| Crystal | Space group | Method | Result |
|---|---|---|---|
| LuFe4Ge2 | No. 58 | r²SCAN | zz component of the Lu electric-field-gradient tensor in its principal axis system -8.97 ×10²¹ V/m²; asymmetry parameter η of the Lu EFG tensor 0.41; absolute value of the nuclear quadrupole coupling constant of lutetium 757 MHz; highest Lu NQR frequency 159 MHz; zz component of the Ge electric-field-gradient tensor in its principal axis system 2.33 ×10²¹ V/m²; asymmetry parameter η of the Ge EFG tensor 0.57 |
| Tl2UNpS6 | No. 14 | r2SCAN+rVV10 | Tl 6s orbital occupancy per atom 1.9; barycentre of the filled part of the Tl 6s band referenced to the valence band edge Ev -3.79 eV; Tl 6p orbital occupancy per atom 0.8; U 6d orbital occupancy per atom 2.9; U 5f orbital occupancy per atom 2.8; barycentre of the filled part of the U 5f band referenced to the valence band edge Ev -1.67 eV |